DFT results

## antipolar orthorhombic Pbca ZrO₂ with a silicon cation fraction of 6.25%, in-plane lattice fixed to the polar phase's (001) plane at 0% biaxial strain, most stable orientation of this phase, one Zr₃₀Si₂O₆₄ special quasirandom structure
r2SCAN+rVV10 results
effective coordination number of silicon: 4.0
mean bond length of silicon atoms: 1.671 Å
effective coordination number of zirconium: 6.7
mean bond length of zirconium atoms: 2.148 Å
effective coordination number of oxygen: 3.1
mean bond length of oxygen atoms: 2.086 Å

## the C11b MoSi2(110) / 11 atomic planes of N-terminated rock-salt TiN(111) / C11b MoSi2(110) junction, listed from the bottom up, matched at 3:7:3 surface cells, strained by up to 0.8%, each crystal's close-packed rows turned from the last one's by 19° then 19°
PBEsol + Landauer transport results
remark: the same calculation in r2SCAN missed its lab check on sharp joins of pure metals; an idealized interface; sensitive to the cell, as the crystal has few channels
specific resistance: 13.9 fΩ m²
average electron reflection coefficient: 62.3 %
Landauer–Büttiker conductance per unit area: 0.04478 ×10¹⁵ S/m²

## transition state of the gas-phase protolysis NiCp2 + CH3OH → Ni(CH3O)Cp + CpH, S = 1 pathway
ωB97X-D3(BJ) results
d(Ni–C) of the breaking bond: 2.34 Å
Ni-C Mayer bond order (breaking bond): 0.63
d(H–O) of the breaking bond: 1.39 Å
H-O Mayer bond order (breaking bond): 0.26
distance between the Ni and O atoms of the bond being made: 1.90 Å
Mayer bond index for the forming Ni-O bond: 0.60

## the reaction Ti(N(CH3)2)2* + H* → Ti(N(CH3)2)* + HN(CH3)2* on Si-terminated C54-TiSi2(111)
harmonic transition-state theory on rev-vdW-DF2 results
remark: this method missed its lab check on barriers; the saddle is only one stage's, and another may be higher; DFT didn't follow the whole path
log10 of the forward rate constant in s⁻¹ at 200 °C, per site at unit coverages: 3.2
log10 of the forward rate constant in s⁻¹ at 300 °C, per site at unit coverages: 5.1
log10 of the forward rate constant in s⁻¹ at 400 °C, per site at unit coverages: 6.5
log10 of the reverse rate coefficient in s⁻¹ per surface site at 300 °C, for unit coverages of the reacting species: 5.9

## model 2 of a 4H-SiC slab with SiO₂-covered polar surfaces, Si atom (bonded to 4 O at 1.61 to 1.62 Å; 4.7 Å into the amorphous SiO2 from the interface at the C face (000-1) of 4H-SiC) in a stack
PBEsol ΔSCF on HSE06 geometries results
remark: atoms' shifts narrowly missed their lab check; one small model of the interface; the frozen core made Si's shifts 12% too large in test molecules; includes this model's interface dipole
Si 2p chemical shift from the average binding energy in the bulk-like region of the 4H-SiC: 2.72 eV
Si 2p core-level shift in the initial-state approximation with respect to the average line inside the 4H-SiC: 1.18 eV
final-state (relaxation) component of the Si 2p chemical shift referenced to the mean peak position inside the 4H-SiC: 1.54 eV

## tetragonal ZrO₂ in P42/nmc with Ge on 12.5% of cation sites, dopants filling adjacent cation planes in sequence, normal to c of the polar phase, Zr₂₈Ge₄O₆₄ supercell, zero stress
DFT (PBEsol) results
remark: the same calculation in r2SCAN+rVV10 missed its lab check
average clamped static dielectric constant: 35.2
ε_min^S (static, smallest principal value): 20.9
intermediate principal component of the static permittivity tensor (clamped): 41.5
highest principal component of the static clamped-strain permittivity: 43.2

## gas-phase reaction Sc(OtBu)3 + NH3 → Sc(NH2)(OtBu)2 + tBuOH
r2SCAN-D4//PBE0-D3(BJ) results
remark: not checked against measurements
enthalpy of reaction at 298 K: 76.9 kJ mol⁻¹

## reaction CHCC* → CH* + C2* on Mo/Si-terminated tetragonal MoSi2(110)
rev-vdW-DF2 results
remark: not checked against measurements
surface reaction energy ΔE, each adsorbate in its own cell: -0.93 eV

## a-InGaO (In:Ga = 3:1), Ga atom (bonded to 5 O at 1.91 to 2.14 Å), pristine structure from quench run 4
r2SCAN with semicore states results
remark: such values missed their lab check; a learned potential made the glass
quadrupole interaction constant C_Q of the ⁷¹Ga nucleus: 25.4 MHz

## amorphous Si₃N₄ with 4.3×10¹⁴ cm⁻² NH₂ and 4.3×10¹⁴ cm⁻² NH, reaction [C5H7O2]* + Mo(CO)6 → [C5H7O2]Mo(CO)5* + CO at a full inhibitor layer of acetylacetone (enol) (bound by Hacac + NH2* → C5H7O2* + NH3; 3.4 per nm²), surface cell area 1.16 nm², p = 10 Pa
transition-state theory on ωB97M-V//r2SCAN+rVV10 results
remark: not checked against measurements; its edge-sharing tetrahedra may be unusually reactive; one patch of a glass that a learned potential made; the slab has a lower form; with estimated vibrations
log10 of the net rate per site in s⁻¹ at 150 °C, ignoring competing reactions: -8.0
log10 of the net rate per site in s⁻¹ at 250 °C, ignoring competing reactions: -6.4
log10 of the net rate per site in s⁻¹ at 350 °C, ignoring competing reactions: -5.2

## substitutional Hf at the Ni site 0.5 Å below the Ni/Si-terminated NiSi(111) surface, b < a < c setting
r2SCAN+rVV10 on rescaled rev-vdW-DF2 geometries results
remark: the same calculation in rev-vdW-DF2 missed its lab check on pure metals; metastable, as a structure with a displaced host atom lies lower; reference state: metastable, as a structure with a displaced host atom lies lower
E_seg (vs. equivalent site 4.0 Å deep, negative when this site is preferred): -2.00 eV

## gaseous Mo(CO)2(NH3), name: amminedicarbonylmolybdenum
ωB97M-V//ωB97X-D3(BJ) results
remark: a ground state's spin is unsure
contribution of molybdenum 4d atomic orbitals to the molecular orbital that loses an electron on vertical ionization: 79 %
contribution of oxygen 2p atomic orbitals to the molecular orbital that loses an electron on vertical ionization: 11 %
contribution of carbon 2p atomic orbitals to the molecular orbital that loses an electron on vertical ionization: 8 %
r.m.s. radius of the orbital that loses an electron on vertical ionisation: 1.6 Å

## hydroxylated α-Al2O3(0001), with 15.3 bridging OH per nm², reaction O-H* + SiH2I2 → O-SiH2I* + HI (first ligand exchange), 1.37 nm² cell
HSE06-D3(BJ)//r2SCAN+rVV10 results
remark: r2SCAN+rVV10 missed its lab check on barriers; the saddle covers only part of the step
forward barrier from an intermediate state: 0.27 eV
energy of the transition state above the separated reactants: -0.61 eV
overall energy barrier including desorption (largest rise from any state to a later one): 0.93 eV

## gaseous MoO2(NEt2), name: (diethylamido)dioxomolybdenum
binary-encounter-Bethe (BEB) theory on Hartree-Fock orbitals with an ωB97M-V threshold results
remark: not checked against measurements; Hartree-Fock's electronic state may differ from DFT's
total electron ionization cross section at 70 eV: 18.1 Å²
total electron ionization cross section at 100 eV: 18.2 Å²
total electron ionization cross section at 200 eV: 15.0 Å²
total electron ionization cross section at 500 eV: 9.12 Å²
total electron ionization cross section at 1000 eV: 5.60 Å²

## wurtzite AlN co-doped with Ca on 2.08% of cation sites and O on 2.08% of anion sites, unstressed, disorder represented by a single Al₄₇CaN₄₇O quasirandom cell
r2SCAN+rVV10 results
effective coordination number of oxygen: 3.5
mean bond length of oxygen atoms: 1.898 Å

## aqueous cleavage of the Si-O bond of SiF2-O in the ring SiF2O(SiH2O)4 (a cluster model of SiO2) by water (helped by H3PO4), associative attack at 1 molar etchant, with 3 more water molecules included explicitly
LC-ωPBE-D3(BJ)/SMD//B3LYP-D4 results
remark: this method missed its lab check
G(reactant complex) − G(separated reactants) at 25 °C: 20.8 kJ mol⁻¹
free energy of TS1 (Si–O formation with H transfer) relative to the isolated reactants at 25 °C: 45.9 kJ mol⁻¹
ΔG of the first intermediate (adduct) vs. separated reactants at 25 °C: 39.7 kJ mol⁻¹
second-intermediate free energy referenced to the free reactants (adduct, 25 °C): 38.6 kJ mol⁻¹
free energy at 25 °C of the third activated complex (cleavage of the Si-O bond) with the separated reactants taken as zero: 57.8 kJ mol⁻¹
Gibbs free energy of the product complex relative to the separated reactants at 25 °C: 19.6 kJ mol⁻¹

## gas-phase dissociation NiH(dmap) → NiH + dmap, dmap: 1-dimethylamino-2-propoxo
r2SCAN-D4//ωB97X-D3(BJ) results
remark: not checked against measurements
BDE at 0 K: 3.75 eV

## gaseous MoCp(CO)3⁺, singlet, cation of: tricarbonyl(cyclopentadienyl)molybdenum
ωB97X-D3(BJ) results
ZPE: 3.022 eV

## layered hexagonal GaN co-doped with 12.5 cat% Sr and 12.5 cat% Ti, held flat, unstressed, disorder represented by a single Ga₃₆Sr₆Ti₆N₄₈ quasirandom cell
r2SCAN+rVV10 results
effective coordination number of nitrogen: 3.4
mean bond length of nitrogen atoms: 1.973 Å

## wz-GaN:Mg,Zr with 8.33% Mg and 8.33% Zr as percentages of all cation sites, (0001) film, -2% epitaxial strain, one Ga₄₀Mg₄Zr₄N₄₈ SQS supercell, single-domain state
DFT (PBEsol) results
remark: not checked against measurements
elastic stiffness constant C11: 327 GPa
elastic stiffness constant C12: 153 GPa
elastic stiffness constant C13: 111 GPa
elastic stiffness constant C33: 341 GPa
elastic stiffness constant C44: 73 GPa

## CH₃NH₂ adsorbed on RhAl(110) exposing both Al and Rh atoms
r2SCAN+rVV10//rev-vdW-DF2 results
remark: the same calculation in rev-vdW-DF2 missed its lab check
adsorption energy, with more negative values meaning stronger binding: -1.15 eV
formation energy w.r.t. CH₄(g) + NH₃(g) + H₂(g): 0.00 eV

## SiO₂ (amorphous, dried, strained and exposed Si, free OH: 1.4/nm²), O atom (bonded to H and C) of intact adsorbed HCOOH, adsorbate coverage of 0.69 per nm²
HSE06 ΔSCF on r2SCAN+rVV10 geometries results
remark: not checked against measurements; one small patch, and a learned potential made the glass; the surface is metastable, as it has a lower form; at best metastable, as a reacted form is lower; less sure, as electrons probably drifted into a level that the hole pulls down
O 1s BE shift (ref. O bound to H and C in HCOOH gas): 1.96 eV

## Ge(111), with one H on each top Ge atom, etch step (*Ge)3GeF + HF(g) + H2O(g) → (*Ge)2GeF2 + *GeH + H2O(g) (HF breaking the Ge-Ge back bond, with H2O as the proton's relay), 1.25 nm² cell
HSE06-D3(BJ)//r2SCAN+rVV10 results
remark: not checked against measurements
co-adsorption energy of the two reactant molecules (negative if bound): -0.91 eV
net energy change from isolated reactants to isolated products: 0.45 eV
energy of the adsorbed products relative to the separated reactants: 0.17 eV
desorption energy E_des of the volatile product: 0.29 eV

## gas-phase dissociation CF3CF2CHF2 → n-C3F7 + H, parent molecule: 1,1,1,2,2,3,3-heptafluoropropane
r2SCAN-D4//ωB97X-D3(BJ) results
remark: not checked against measurements
BDE at 0 K: 4.08 eV